Simulation summary

[r2SCAN] Pd2RuF8 (C2/m, No. 12), ruthenium-99 Mössbauer spectra: Ru isomer shift relative to Ru metal = -0.35 mm/s, quadrupolar coupling constant at the Ru nucleus = 1.35 mm/s, principal component of the electric field gradient at the ruthenium site = 17.5 ×10²¹ V/m², EFG asymmetry (Ru) = 0.13